RPBE//rev-vdW-DF2 gives the surface reaction Mo(CH2CHCH2)2(ads) + O(ads) → Mo(CH2CHCH2)(ads) + CH2CH(CH2)O(ads) on Mo(110) (remark: only an estimate, as no saddle converged) an activation barrier from the separately adsorbed reactants of 2.60 eV.
RPBE//rev-vdW-DF2 gives the reaction C2H5* + O* → CH3CH* + OH* on Ir(211) an activation barrier from the separately adsorbed reactants of 1.47 eV.